[DFT (PBEsol)] tetragonal Al1 Ti1 Y1 in P4/nmm, on the lattice of YHfAl: electron-phonon resistivity at 300 K = 114 micro-ohm cm
[DFT (PBEsol)] tetragonal Ag2 Ba1 In1 Mg1 in I-4m2: electron-phonon resistivity at 300 K = 19 micro-ohm cm
[DFT (PBEsol)] tetragonal La1 Ni1 P2 Rh1 in I-4m2: electron-phonon resistivity at 300 K = 54 micro-ohm cm
[DFT (r2SCAN)] tetragonal B2 W3 in P4/mbm: electron-phonon resistivity at 300 K = 21 micro-ohm cm
[DFT (r2SCAN)] tetragonal Ti3 Zn1 in I4/mmm: electron-phonon resistivity at 300 K = 57 micro-ohm cm
[DFT (r2SCAN)] tetragonal Ge2 Ir1 La1 Mg1 in I-4m2: electron-phonon resistivity at 300 K = 33 micro-ohm cm
[DFT (PBEsol)] CoCuAl4 in R-3m, on the lattice of PtCuAl4: electron-phonon resistivity at 300 K = 11 micro-ohm cm
[DFT (PBEsol)] orthorhombic Cd2 Pt1 in Cmcm, on the lattice of PtAg2: electron-phonon resistivity at 300 K = 5 micro-ohm cm
[DFT (PBEsol)] tetragonal Ag1 Cu2 Sn1 in I-4m2, on the lattice of AgCu2Al: electron-phonon resistivity at 300 K = 4 micro-ohm cm
[DFT (PBEsol)] hexagonal Hf3 N4 V1 in P-6m2, on the lattice of Hf3NbN4: electron-phonon resistivity at 300 K = 84 micro-ohm cm
[DFT (PBEsol)] cubic Ge1 V1 in P213: electron-phonon resistivity at 300 K = 27 micro-ohm cm
[DFT (PBEsol)] orthorhombic Ga1 La1 Pd1 Y1 in Amm2: electron-phonon resistivity at 300 K = 84 micro-ohm cm